First-principles data

smirnite (Bi2O2(TeO3)), Nb(Bi); the study of a defect in HSE06 (with r2SCAN+rVV10's lattice and size correction); EC − ED (HSE06): 1.07 eV; min(ET − EV, EC − ET) for the deepest defect level in HSE06: 1.07 eV